First-principles data

According to r²SCAN+D4, orthorhombic LuSeI (Pmmn) has a formation enthalpy of -1.87 eV/atom.

At the r²SCAN+rVV10 level, K2PtI6 (Fm-3m) shows a formation enthalpy of -0.86 eV/atom.

At the r²SCAN+D4 level, orthorhombic ZnIBr (Pmmn) shows a formation enthalpy of -0.84 eV/atom.

According to r2SCAN, monoclinic Ca₂LaSbO₆ (Pc) has a formation enthalpy of -2.92 eV/atom.

At the r2SCAN level, tetragonal lanthanum nickel borocarbide (I4/mmm) shows a formation enthalpy of -0.47 eV/atom.

According to PBEsol, inverse perovskite strontium lithium hydride (Pm-3m) has a formation enthalpy of -0.57 eV/atom.

According to r²SCAN+rVV10, cubic ZrCoBi (F-43m) has a formation enthalpy of -0.44 eV/atom.

At the r2SCAN level, monoclinic MgAl₂Ge₃ (P2/m) shows a formation enthalpy of 0.19 eV/atom.

At the r2SCAN level, trigonal PtAuPbBi (P3m1) shows a formation enthalpy of -0.18 eV/atom.

At the r²SCAN+rVV10 level, hexagonal Na₃AgSn (P-6m2) shows a formation enthalpy of -0.06 eV/atom.

According to PBEsol, orthorhombic RbCdScTe₃ (Cmcm) has a formation enthalpy of -0.94 eV/atom.

When LaSi (Pnma) is measured, the formation enthalpy is -130 kJ/mol (298 K). At the r2SCAN level, FeB-type lanthanum monosilicide shows a formation enthalpy of -0.80 eV/atom.

At the r²SCAN+rVV10 level, tetragonal Cs₂NbO₃Cl (P4mm) shows a formation enthalpy of -2.60 eV/atom.

According to r2SCAN, delafossite CuScO2 (R-3m) has a formation enthalpy of -2.58 eV/atom.

At the r²SCAN+rVV10 level, trigonal Zn(BrO₃)₂ (P3) shows a formation enthalpy of -0.23 eV/atom.

According to r²SCAN+rVV10, hexagonal ZrBe₅ (P6/mmm) has a formation enthalpy of -0.26 eV/atom.